Calculations on C2H2 on bare CoSi2(111) terminated by a Si-Co-Si trilayer (associative (non-dissociative) adsorption at 0.91 nm⁻²) with r2SCAN+rVV10 (remark: not checked against measurements) yield an adsorption energy (negative if bound) of -2.93 eV.
Calculations on HBr adsorbed on hydroxylated monoclinic HfO2(-111), with 2.3 terminal OH and 2.3 bridging OH per nm² (coverage 0.76 per nm², intact) with HSE06-D3//r2SCAN+rVV10 (remark: not checked against measurements; at best metastable, as a reacted form is lower in r2SCAN+rVV10) yield an adsorption energy (negative if bound) of -0.64 eV.
With HSE06-D3//r2SCAN+rVV10, we obtain for RuO4 on amorphous Al2O3 with 7.2 OH/nm² (associative (non-dissociative) adsorption at 0.90 nm⁻²) (remark: not checked against measurements; one small patch, and a learned potential made the glass; the surface is metastable, as it has a lower form) an adsorption energy (negative if bound) of -0.86 eV.
Calculations on SiH2(NMe2)2 adsorbed on bare monoclinic ZrO2(-111) (associative (non-dissociative) adsorption at 0.75 nm⁻²) with r2SCAN+rVV10 (remark: not checked against measurements) yield an adsorption energy (negative if bound) of -2.21 eV.